Computed values

thermal ALD of Ru on Ru(0001) from Ru(C6H6)(tmm), then N2O, doses: 10 Pa for 2 s then 100 Pa for 10 s, with 5 s purges, tmm: trimethylenemethane by a mean-field microkinetic model on r2SCAN+rVV10//rev-vdW-DF2 (worse than guessing on published processes) (remark: this model missed its lab check; the model has no sink for the precursor's carbon, so any that stays limits growth; self-limited growth) → net growth per cycle (GPC) of Ru at 400 °C 4.5 atoms/nm²